DFT results

gaseous HCOOH, name: formic acid by ωB97X-D3(BJ) -> ZPE 0.929 eV, min. harmonic vib. freq. 636 1/cm, maximum harmonic vibrational wavenumber 3778 1/cm
gaseous WO(NH2), name: amidooxotungsten by ωB97X-D3(BJ) -> ZPE 0.746 eV, min. harmonic vib. freq. 185 1/cm, maximum harmonic vibrational wavenumber 3660 1/cm